Calculated properties

half-Heusler MgCuSn
functional: DFT-r2SCAN
nearest-neighbour Cu–Sn distance: 2.68 Å
nearest-neighbour Mg–Cu distance: 2.68 Å

Ag4TiS4 (silver titanium sulfide) in I-42m
functional: DFT-r2SCAN
nearest-neighbour Ti–S distance: 2.31 Å
nearest-neighbour Ag–S distance: 2.54 Å

ordered Hg0.5Zn0.5Se in I-42d
functional: r2SCAN+rVV10
nearest-neighbour Zn–Se distance: 2.44 Å
nearest-neighbour Hg–Se distance: 2.66 Å

BaIr2O6 (barium iridium oxide) in R3
functional: DFT-r2SCAN
nearest-neighbour Ir–O distance: 1.91 Å
nearest-neighbour Ba–O distance: 2.60 Å

Y2GeNbN5 in Cmc21
functional: DFT-r2SCAN
nearest-neighbour Ge–N distance: 1.85 Å
nearest-neighbour Nb–N distance: 1.97 Å
nearest-neighbour Y–N distance: 2.38 Å

Sr2TiSnO6 in C2/m
functional: DFT-r2SCAN
nearest-neighbour Ti–O distance: 1.96 Å
nearest-neighbour Sn–O distance: 2.05 Å
nearest-neighbour Sr–O distance: 2.54 Å

sodium iron arsenide (NaFeAs) in P4/nmm
functional: DFT-r2SCAN
nearest-neighbour Fe–As distance: 2.47 Å
nearest-neighbour Na–As distance: 3.03 Å

Ba2InO3Br in P4/nmm
functional: DFT-r2SCAN
nearest-neighbour In–O distance: 2.09 Å
nearest-neighbour Ba–O distance: 2.54 Å
nearest-neighbour Ba–Br distance: 3.29 Å

Li2BaMnV2O8 in P-3
functional: r2SCAN+U
nearest-neighbour V–O distance: 1.69 Å
nearest-neighbour Li–O distance: 1.96 Å
nearest-neighbour Mn–O distance: 2.17 Å
nearest-neighbour Ba–O distance: 2.86 Å

thallium(III) phosphate (TlPO4) in Cmcm
functional: DFT-r2SCAN
nearest-neighbour P–O distance: 1.52 Å
nearest-neighbour Tl–O distance: 2.14 Å

Rb6CaI8 (rubidium calcium iodide) in R-3
functional: r2SCAN+rVV10
nearest-neighbour Ca–I distance: 3.15 Å
nearest-neighbour Rb–I distance: 3.64 Å

henmilite (Ca2Cu[B(OH)4]2(OH)4) in P-1
functional: DFT-r2SCAN
nearest-neighbour H–O distance: 0.96 Å
nearest-neighbour B–O distance: 1.47 Å
nearest-neighbour Cu–O distance: 1.93 Å
nearest-neighbour Ca–O distance: 2.39 Å

BaCoF6 (barium cobalt fluoride) in C2/m
functional: r2SCAN+U
nearest-neighbour Co–F distance: 1.78 Å
nearest-neighbour Ba–F distance: 2.78 Å

rock-salt neptunium arsenide
functional: DFT-r2SCAN
nearest-neighbour Np–As distance: 2.97 Å

magnesium indium telluride (MgIn2Te4) in I-4
functional: r2SCAN+rVV10
nearest-neighbour In–Te distance: 2.80 Å
nearest-neighbour Mg–Te distance: 2.80 Å

TmCuB5O10 in Ibam
functional: DFT-r2SCAN
nearest-neighbour B–O distance: 1.34 Å
nearest-neighbour Cu–O distance: 1.97 Å
nearest-neighbour Tm–O distance: 2.22 Å

magnesium germanium phosphide (MgGeP2) in P-4m2
functional: DFT-r2SCAN
nearest-neighbour Ge–P distance: 2.36 Å
nearest-neighbour Mg–P distance: 2.50 Å

GeAsSe in C2/m
functional: r2SCAN+rVV10
nearest-neighbour Ge–Se distance: 2.38 Å
distance between nearest arsenic atoms: 2.48 Å

AGSe (AgGaSe2) in P-4m2
functional: r2SCAN+rVV10
nearest-neighbour Ga–Se distance: 2.43 Å
nearest-neighbour Ag–Se distance: 2.62 Å

SrTiSiO5 in C2/c
functional: DFT-r2SCAN
nearest-neighbour Si–O distance: 1.64 Å
nearest-neighbour Ti–O distance: 1.86 Å
nearest-neighbour Sr–O distance: 2.41 Å

tetragonal neodymium vanadate
functional: DFT-r2SCAN
nearest-neighbour V–O distance: 1.71 Å
nearest-neighbour Nd–O distance: 2.42 Å

Rb2NaRhF6 (rubidium sodium rhodium fluoride) in Fm-3m
functional: DFT-r2SCAN
nearest-neighbour Rh–F distance: 1.99 Å
nearest-neighbour Na–F distance: 2.25 Å
nearest-neighbour Rb–F distance: 3.00 Å

Sr3CrSn2O9 (strontium chromium tin oxide) in C2/m
functional: r2SCAN+U
nearest-neighbour Cr–O distance: 1.89 Å
nearest-neighbour Sn–O distance: 2.02 Å
nearest-neighbour Sr–O distance: 2.63 Å

B2 lead(II) selenide
functional: r2SCAN+rVV10
nearest-neighbour Pb–Se distance: 3.24 Å

Ba2Cu2O3 (barium copper oxide) in C2/m
functional: DFT-r2SCAN
nearest-neighbour Cu–O distance: 1.76 Å
nearest-neighbour Ba–O distance: 2.55 Å

BaCa2As2 (barium calcium arsenide) in P-3m1
functional: r2SCAN+rVV10
nearest-neighbour Ca–As distance: 2.93 Å
nearest-neighbour Ba–As distance: 3.46 Å

Ba4InNbO8 in Cmmm
functional: DFT-r2SCAN
nearest-neighbour Nb–O distance: 1.98 Å
nearest-neighbour In–O distance: 2.15 Å
nearest-neighbour Ba–O distance: 2.57 Å

Rh3InSnSe2 (rhodium indium tin selenide) in R-3m
functional: DFT-r2SCAN
nearest-neighbour Rh–Se distance: 2.39 Å
nearest-neighbour Rh–Sn distance: 2.84 Å
nearest-neighbour Rh–In distance: 2.87 Å

Ba3AlP3 (barium aluminum phosphide) in Cmce
functional: r2SCAN+rVV10
nearest-neighbour Al–P distance: 2.41 Å
nearest-neighbour Ba–P distance: 3.21 Å

lithium fluoroborate (LiBF4) in P3121
functional: DFT-r2SCAN
nearest-neighbour B–F distance: 1.40 Å
nearest-neighbour Li–F distance: 1.85 Å

Mn2VS6 (manganese vanadium sulfide) in C2/m
functional: r2SCAN+rVV10
nearest-neighbour Mn–S distance: 2.32 Å
nearest-neighbour V–S distance: 2.37 Å

lithium hexahydridoplatinate(IV) (Li2PtH6) in Fm-3m
functional: DFT-r2SCAN
nearest-neighbour Pt–H distance: 1.63 Å
nearest-neighbour Li–H distance: 2.37 Å